Calculated properties

formula; theory; electron self-trapping energy [eV]; self-trapped electron level depth [eV]
natisite-type Li2TiSiO5; DFT-r2SCAN; 1.03; 2.30